Simulation summary

gaseous C2F5, name: pentafluoroethyl radical by binary-encounter-Bethe (BEB) theory on Hartree-Fock orbitals with an ωB97M-V threshold (remark: not checked against measurements) → total electron-impact ionization cross section Q_ion(100 eV) 7.19 Å², total electron-impact ionization cross section Q_ion(200 eV) 6.90 Å², total electron-impact ionization cross section Q_ion(500 eV) 4.71 Å², total electron-impact ionization cross section Q_ion(1000 eV) 3.04 Å²
gaseous SiOBr2, name: dibromooxosilicon by binary-encounter-Bethe (BEB) theory on Hartree-Fock orbitals with an ωB97M-V threshold (remark: not checked against measurements) → total electron-impact ionization cross section Q_ion(100 eV) 10.5 Å², total electron-impact ionization cross section Q_ion(200 eV) 8.23 Å², total electron-impact ionization cross section Q_ion(500 eV) 4.76 Å², total electron-impact ionization cross section Q_ion(1000 eV) 2.87 Å²